Simulation summary

When a Ga atom (bonded to 4 O; to 5 O without the defect; 2.22 Å from the defect) at an O vacancy (charge 0; the missing O was bonded to 1 In and 2 Ga; nearest metals Ga at 1.4 Å, In at 1.9 Å, Ga at 2.2 Å, In at 3.6 Å and Ga at 3.7 Å) in amorphous In-Ga oxide (In:Ga = 1:1) is calculated with r2SCAN (remark: such values missed their lab check; a learned potential made the glass), the NQCC C_Q for Ga-71 is -10.0 MHz and the quadrupole asymmetry parameter η is 0.38.